Within DFT-PBEsol, Gd6UO12 (R-3) (remark: doubtful) is found to have an orientationally averaged effective hole mass (harmonic average) of 2.179 m0.

Na3ReO4 (#44) was studied in TASK (remark: doubtful), where its orientationally averaged effective hole mass (harmonic average) equals 2.305 m0.

Ir2As3N (#4) was studied in BLYP (remark: doubtful), where its orientationally averaged effective hole mass (harmonic average) equals 0.263 m0.

Sr2GeS3 (C2/c) was studied in GLLB-SC, where its orientationally averaged effective hole mass (harmonic average) equals 1.156 m0.

Within r²SCAN+rVV10, beta-krypton difluoride is found to have an orientationally averaged effective hole mass (harmonic average) of 2.099 m0.

Within MS1, Al2BiSbO8 (#71) is found to have an orientationally averaged effective hole mass (harmonic average) of 1.361 m0.

Mg3Se2Te (#156) was studied in OFR2, where its orientationally averaged effective hole mass (harmonic average) equals 0.517 m0.

ordered LiSrAs0.75P0.25 (#6) (P = 2 GPa) was studied in BEEF-vdW, where its orientationally averaged effective hole mass (harmonic average) equals 0.338 m0.

PbZn5Te6 (#156) was studied in r²SCAN+D3(BJ), where its orientationally averaged effective hole mass (harmonic average) equals 0.351 m0.

Within DFT-r2SCAN, Si3C4 (#12) (+4.5% shear deformation between [100] and [010]) is found to have an orientationally averaged effective hole mass (harmonic average) of 0.421 m0, a strain energy of 12.90 meV per atom and a σ_shear of 9.180 GPa.

Within r²SCAN+D3(BJ)-ATM, ordered RbTe0.5Se0.5S2 (#1) (uniaxial [001] strain of +2.4%) is found to have an orientationally averaged effective hole mass (harmonic average) of 1.298 m0, a strain energy of 0.719 meV per atom and an axial stress under uniaxial loading (tensile positive) of 0.308 GPa.

BaHfAsPO8 (#8) (biaxially strained by +2.4% in the (100) plane, cell otherwise fixed) was studied in DFT-HSE06 (remark: doubtful), where its orientationally averaged effective hole mass (harmonic average) equals 3.767 m0.